DFT (r2SCAN) gives B in an interstitial position in a-O60Zn20Sn20 (site-averaged, EF at the VBM, referenced to α-rhombohedral B) (remark: the same calculation in HSE06 failed its lab check; a learned potential made the glass; only 3 of 6 sites gave a value) a ΔEf (charge state +1) of -4.16 eV.
DFT (r2SCAN) predicts that Ti on the Hf site in a-O66.67Hf16.67Si16.67 (average over sites, Fermi level at the VBM, μ_Ti from ω-Ti and μ_Hf from hcp Hf) (remark: the same calculation in HSE06 failed its lab check; a learned potential made the glass) has a ΔEf (charge state +1) of 1.49 eV, a ΔEf (charge state 0) of 1.43 eV, a ΔEf (charge state -1) of 4.74 eV and a ΔEf (charge state -2) of 9.39 eV.